Calculated properties

cubic Nd₆Pd₁₃Zn₄ in Im3̄m by r²SCAN → nearest neighbours (Pd–Zn) 2.63 Å, nearest neighbours (Nd–Pd) 2.91 Å
Ra2MnAs2 in Ibam by r²SCAN+rVV10 → formation energy -1.1 eV/atom